Compound & System & Theory & Remark & Result \\
\hline
the aqueous conversion of [Zn(C3H5NO2S)(H2O)2] (distorted trigonal bipyramidal, singlet, ligand bound by 1 amine N, 1 carboxyl O and 1 thiol S) to [Zn(C3H5NO2S)(H2O)3] (trigonal bipyramidal, singlet, ligand bound by 1 amine N and 1 thiol S) & balanced by liquid water; ligand, in any protonation state: L-cysteinate & r²SCAN-D4/SMD//B3LYP-D4 with no outer waters & not checked against measurements & ΔG° at 25 °C 6.3 kJ mol⁻¹ \\
CN/Al$_{3}$Ta(110) adlayer system with Al termination & 1.4 nm² cell & optB88-vdW//rev-vdW-DF2 & not checked against measurements; the surface itself rearranges; at best metastable in rev-vdW-DF2; lies above a mixture of thinner and denser layers in rev-vdW-DF2; may be far too high, as forms that rebuild the surface were set aside & adlayer formation energy per adsorbate at 8.6 nm⁻², from CH$_{4}$(g), NH$_{3}$(g) and H$_{2}$(g) 2.31 eV \\
gaseous InBr3 & name: indium tribromide & ωB97M-V//ωB97X-D3(BJ) & - & In(5s) character of the attached electron's orbital at the anion's equilibrium geometry 37 %; Br(4p) character of the attached electron's orbital at the anion's equilibrium geometry 37 %; In(5p) character of the attached electron's orbital at the anion's equilibrium geometry 19 %; share of the attached electron's orbital in the relaxed anion not accounted for by the isolated atoms' occupied shells 6 %; rms radius of the anion orbital holding the extra electron after geometry relaxation 2.3 Å \\
2H-AlN & defect pair of a Mg-for-Al substitution and an O-for-N substitution, in its lowest form at each charge & HSEsol & not checked against measurements & algebraically smallest eigenvalue of P$_{ij}$, the elastic dipole tensor, in the 0 charge state (positive if the crystal expands) 2.6 eV; P$_{2}$ (q = 0), elastic dipole tensor eigenvalue with P$_{1}$ ≤ P$_{2}$ ≤ P$_{3}$ (positive for expansion) 4.4 eV; largest principal value of the elastic dipole tensor in charge state 0 (positive for lattice expansion) 5.3 eV \\
In–N bond cleavage in InCl$_{2}$(H$_{2}$O)-NH$_{2}$ (a cluster model of InN) by H$_{3}$PO$_{4}$ in aqueous solution & 3 further explicit waters, etchant at 1 mol/L, a path on which the metal first binds the new group & ωB97M-V/SMD//B3LYP-D4 & this method missed its lab check; the metal has fewer neighbors than in many solids, so may react far more easily than its film; the metal may hold too few waters; ωB97M-V's barriers on metals are below measured ones & free energy of activation ΔG$_{act}$ (25 °C, max. rise from reactants or any prior minimum) 68.2 kJ mol⁻¹; log10 k (Eyring, per bond, k in s⁻¹, 25 °C, 1 M etchant) 0.8 \\
reaction [Ni(NO$_{3}$)$_{2}$(H$_{2}$O)$_{4}$] + NO$_{3}$⁻ ⇌ [Ni(NO$_{3}$)$_{3}$(H$_{2}$O)$_{3}$]⁻ + H$_{2}$O in aqueous solution & ligand, in any protonation state: nitrate & LC-ωPBE-D3(BJ)/SMD//B3LYP-D4 with no outer waters & the same calculation in ωB97M-V/SMD missed its lab check; the method's mean absolute error on like measurements is 8.8 log units & log K for binding at 25 °C -0.7 \\
dissociation of adsorbed Si$_{3}$H$_{8}$ into adsorbed SiH$_{3}$SiH$_{2}$SiH$_{2}$ and adsorbed H on the Si-terminated (021) surface of C49-TiSi$_{2}$ (indexed with a < c < b) & - & harmonic transition-state theory on rev-vdW-DF2 & this method missed its lab check on barriers; an adsorbate has partly split; the barrier may be too low, as DFT didn't follow the whole path & lg(k$_{fwd}$/s⁻¹) at 200 °C 11.5; lg(k$_{fwd}$/s⁻¹) at 300 °C 11.8; lg(k$_{fwd}$/s⁻¹) at 400 °C 12.0 \\
Br substitutional at the Te site of freestanding single-layer 2H-MoTe$_{2}$ & - & r²SCAN+rVV10 & - & stable charge state at midgap Fermi level 1 e \\